Calculated properties

Within r2SCAN+rVV10, a free-standing 2D crystal of WSeTe (space group #186) (3-layer slab) (remark: doubtful) is found to have a valence band maximum below the vacuum level of 3.45 eV.
Within r2SCAN meta-GGA, the (001) surface of β-Ag2Te (space group P21/c) (15.2 Å film) is found to have a valence band maximum below the vacuum level of 4.17 eV.
A free-standing 2D crystal of SnGeSe$_{2}$ (space group #26) (layer count 1) was studied in DFT-LDA (remark: doubtful), where its valence band maximum below the vacuum level equals 4.98 eV.
Within DFT (PBEsol), an AuLi$_{3}$S$_{2}$(010) slab (space group #72) (11.2 Å thick layer) is found to have a valence band maximum below the vacuum level of 4.17 eV.
Within PBE+D3(BJ), a sheet of WMoSe4 (space group Pmma) (4 layers) is found to have a valence band maximum below the vacuum level of 4.89 eV.
an InZnScO$_{4}$(11$\bar{2}$0) slab (space group #160) (8.5 Å thick layer) was studied in DFT (PBEsol), where its valence band maximum below the vacuum level equals 5.39 eV.
Within DFT (PBEsol), the (110) surface plane of hafnon (HfSiO$_{4}$) (9.3 Å thick layer) is found to have a valence band maximum below the vacuum level of 7.92 eV.
a Cd$_{2}$SeTe(11$\bar{2}$0) slab (space group #160) (8.9 Å thick layer) was studied in DFT-LDA, where its valence band maximum below the vacuum level equals 5.56 eV.
A sheet of AlN was studied in r2SCAN meta-GGA, where its valence band maximum below the vacuum level equals 5.56 eV.
an AlGaO$_{3}$(11$\bar{2}$0) slab (space group #161) (4.9 Å thick layer) was studied in RPBE, where its valence band maximum below the vacuum level equals 6.62 eV.
Within PBEsol0, a GaLiTe$_{2}$(11$\bar{2}$0) slab (space group #160) (19.8 Å thick layer) is found to have a valence band maximum below the vacuum level of 5.98 eV.
The (11-20) surface of InBP2 (space group R3m) (7.3 Å film) was studied in optB86b-vdW, where its valence band maximum below the vacuum level equals 5.16 eV.